Calculated properties

Formula	Case	Functional	Remark	Ga 2p core-level binding energy shift relative to the Ga average in the defect-free film [eV]
amorphous Ga-Zn mixed oxide with a molar Ga-to-Zn ratio of 2:1	Ga atom (with a share of the trapped electrons; neighbours O at 1.91, 1.93 and 1.94 Å; nearest metal Ga at 2.65 Å; 1.49 Å from the defect) at an O vacancy (charge 0; the missing O was bonded to 2 Ga and 1 Zn; nearest metals Ga at 1.4 Å, Ga at 1.5 Å, Zn at 2.1 Å, Zn at 3.1 Å and Ga at 3.1 Å)	HSE06 ΔSCF on r2SCAN geometries	not checked against measurements; a learned potential made the glass	-0.05